Ni-Cu-Al compound NiCuAl4 (P-3m1), (10-10)-oriented surface, slab thickness = 4.9 Å by EAM (force field) => E_surf 1.25 J m⁻²
Ca2CrN3 (calcium chromium nitride) (P-1), (100)-oriented surface, slab thickness = 4.7 Å by r2SCAN => E_surf 0.98 J m⁻²
layered MoLiO2 (R-3m), (10-10)-oriented surface, slab thickness = 5.6 Å by HSE06 (remark: doubtful: it includes the strain energy of another functional's geometry) => E_surf 1.67 J m⁻²
alpha-quartz GeO2 (P3121), (10-11) surface, 10.3 Å film by rigid-ion Morse (force field) => E_surf 1.67 J m⁻²
Cu-Al compound CuAl5 (Pmmm), (110)-oriented surface, slab thickness = 4.5 Å by PBEsol => E_surf 0.99 J m⁻²
Mg5S4Se (I4/mmm), (100) surface, 3.7 Å film by LDA => E_surf 0.80 J m⁻²
LaYO3 (lanthanum yttrium oxide) (P6/mmm), (10-11)-oriented surface, slab thickness = 8.1 Å by SevenNet-0 (machine-learned potential) => E_surf 0.56 J m⁻²
Bi2Ba2O2Te3 (C2/m), (010)-oriented surface, slab thickness = 6.5 Å by r²SCAN+D3(BJ) => E_surf 0.77 J m⁻²
V-Cu compound VCu2 (P6/mmm), (10-10)-oriented surface, slab thickness = 7.2 Å by SevenNet-0 (machine-learned potential) => E_surf 1.82 J m⁻²
MgC2 (magnesium acetylide) (P42/mnm), (100)-oriented surface, slab thickness = 15.7 Å by r2SCAN => E_surf 1.15 J m⁻²
V-Mn-Fe compound V5MnFe4 (P4/mmm), (110)-oriented surface, slab thickness = 6.0 Å by r2SCAN (remark: doubtful) => E_surf 2.36 J m⁻²
rhombohedral indium oxide, (0001)-oriented surface, slab thickness = 7.3 Å by HSE06 => E_surf 1.17 J m⁻²